{"compound": "Ba₃SrAu₂O", "space_group": "No. 65", "method": "PBEsol", "density [g/cm³]": 6.905, "mean distance to the nearest neighbour [Å]": 2.830, "lattice constant a [Å]": 7.292, "lattice constant b [Å]": 16.43, "lattice constant c [Å]": 7.302}